| Crystal | Theory | Result |
|---|---|---|
| W(100)\|CaO\|MnO\|MgO at −1% strain | VASP (PBE+U) | workfunction 2.37 eV; ordering energy E_order 33.9 meV; film stress -5.20 N/m; separation work 1.86 J/m2 |
| −2.5%-strained Ir/Co1/Ni3/Co1/Rh1/Zn1 multilayer | Quantum ESPRESSO (ultrasoft) | workfunction 4.59 eV |
| Ag(100)\|ZnO\|NiO\|ZnO at +0.7% strain | PBE+U | workfunction 3.75 eV; ordering energy E_order 66.5 meV; film stress -1.85 N/m; separation work 0.359 J/m2 |
| Pt(100)\|MgO\|NiO\|MgO at +1% strain | VASP (PBE+U) | workfunction 3.53 eV; ordering energy E_order 68.4 meV; film stress -11.1 N/m; separation work 0.705 J/m2 |
| +0.5%-strained Rh/Ni1/Co3/Ag1 multilayer | spin-polarised PBEsol | workfunction 4.68 eV |
| Ag(100)\|NiO\|NiO at −0.7% strain | PBE+U | workfunction 3.62 eV; ordering energy E_order 59.6 meV; film stress -2.08 N/m; separation work 0.425 J/m2 |
| −0.8%-strained Os/Co2/Re1/Ag2 multilayer | spin-polarised PBEsol | workfunction 4.72 eV; capping-layer work of separation W_sep 6.47 J/m2 |
| Ag(100)\|ZnO\|MnO at −1.2% strain | VASP (PBE+U) | workfunction 4.48 eV; ordering energy E_order -141 meV; film stress -3.58 N/m; separation work 1.08 J/m2 |
| Ag(100)\|MgO\|NiO at −0.6% strain | PBE+U | workfunction 3.70 eV; ordering energy E_order 63.7 meV; film stress -0.813 N/m; separation work 0.332 J/m2 |
| Os/Co3/Cu2 stack under −0.8% strain | Quantum ESPRESSO (ultrasoft) | workfunction 4.65 eV; capping-layer work of separation W_sep 3.77 J/m2 |
| MnO/ZnO/Mo(100) under 1.2% compressive strain | VASP (PBE+U) | workfunction 2.82 eV; ordering energy E_order 18.4 meV; film stress -2.14 N/m; separation work 2.88 J/m2 |
| Cu/Ni3/Co1/Rh1/Zn1 at +2% strain | Quantum ESPRESSO (ultrasoft) | workfunction 4.56 eV |
| Au(100)\|MgO\|MnO\|MnO at −1.5% strain | Our DFT code (r2SCAN) | workfunction 3.74 eV; ordering energy E_order -13.8 meV; film stress -1.89 N/m; separation work 1.93 J/m2 |
| Rh/Co2/Re1/Ag1 at +2.2% strain | spin-polarised PBEsol | workfunction 4.82 eV; capping-layer work of separation W_sep 6.46 J/m2 |
| −1.5%-strained Ir/Co3/Cu1/Ag1 multilayer | spin-polarised PBEsol | workfunction 4.63 eV; capping-layer work of separation W_sep 3.81 J/m2 |
| Ag(100)\|MgO\|MnO at −1.2% strain | Our DFT code (PBE) | workfunction 3.20 eV; ordering energy E_order -40.0 meV; film stress -2.39 N/m; separation work 0.892 J/m2 |
| Pd(100)\|NiO\|MgO at +2% strain | Our DFT code (r2SCAN) | workfunction 2.98 eV; ordering energy E_order 49.0 meV; separation work 1.33 J/m2 |
| Au(100)\|NiO\|MgO at −1% strain | PBE+U | workfunction 3.45 eV; ordering energy E_order 67.3 meV; film stress -1.20 N/m; separation work 0.318 J/m2 |
| Pt/Co3/Ag2 stack under −1.5% strain | spin-polarised PBEsol | workfunction 4.72 eV |
| rhenium coated in turn with Ni1, Co2, Pt1 and Pd1 (strain −1%) | spin-polarised PBEsol | workfunction 5.39 eV; capping-layer work of separation W_sep 4.80 J/m2 |
| Pt/Co2/Pt2/Ag2 | Quantum ESPRESSO (ultrasoft) | workfunction 4.78 eV; capping-layer work of separation W_sep 5.11 J/m2 |
| Pt/Co2/Rh1/Au1 at −2.5% strain | spin-polarised PBEsol | workfunction 5.28 eV; capping-layer work of separation W_sep 5.68 J/m2 |
| Rh/Co2/Re1/Zn1 | spin-polarised PBEsol | workfunction 4.81 eV; capping-layer work of separation W_sep 6.09 J/m2 |
| Mo(100)\|CaO\|MnO\|MnO at −1% strain | Our DFT code (r2SCAN) | workfunction 2.84 eV; ordering energy E_order 66.4 meV; film stress -7.05 N/m; separation work 1.89 J/m2 |